[optPBE-vdW] CaSrSTe [R3m]: volume = 30.2 Å³/atom
[HSE12s] SrCaPt3Zn [R3m]: volume = 19.3 Å³/atom
[mBEEF] K2SrO2 [P-3m1] (remark: doubtful: it relaxed to a cell whose proportions differ from the given one's by over 8%): mean electron effective mass = 0.50 m_e
[PBEsol+D3(BJ)] CaMgBiCl [R-3m]: lowest optical phonon at the zone centre (negative if imaginary) = 47.75 cm⁻¹
[DFT (PBEsol)] HgZn4Se3Te2 [R3m]: lowest optical phonon at the zone centre (negative if imaginary) = 18.77 cm⁻¹
[DFT (PBEsol)] SrLiIn4Pd2 [Immm] (remark: without LO-TO splitting): highest zone-center phonon frequency = 424 cm-1
[HSE06 hybrid DFT] Cu2Si [Immm]: density of states within about 0.2 eV of the Fermi level = 0.207 states/eV per atom, mean Fermi velocity = 10.92 10⁵ m/s, energy relative to the P-62m structure = 17.93 meV/atom
[r2SCAN+D3(BJ)] TiAuCl6 [P-1], on the lattice of ZrAuCl6: mean distance to the nearest neighbour = 2.364 Å, mean distance from the Ti site to its 6 nearest neighbours = 2.370 Å
[HSE06 hybrid DFT] K2CaPbBr6 [R3]: volume = 37.3 Å³/atom
[r2SCAN meta-GGA] CoNbO3 [R-3] (remark: not the ground state): formation energy = -2.11 eV/atom
[mBEEF] La2GaSi3 [Pmm2], on the lattice of Sr2GaSi3: calculated band gap = 0.00 eV
[HSE06 hybrid DFT] YRu [P63/mmc]: lowest optical phonon at the zone centre (negative if imaginary) = 78.56 cm⁻¹
[HSE06 hybrid DFT] InGa3As2Sb2 [Amm2]: formation energy = -0.29 eV/atom
[r2SCAN meta-GGA] ScV5 [Cmmm]: volume = 14.7 Å³/atom
[r2SCAN meta-GGA] Na5H4Cl [Immm]: volume = 16.1 Å³/atom
[HSE06 hybrid DFT] NbPdAl [P63/mmc]: elastic constant C33 = 233.0 GPa, elastic constant C44 = 29.96 GPa, Poisson's ratio (Hill average) = 0.366, longitudinal speed of sound in a polycrystal = 5.476 km/s, transverse speed of sound in a polycrystal = 2.515 km/s, elastic Debye temperature = 337.3 K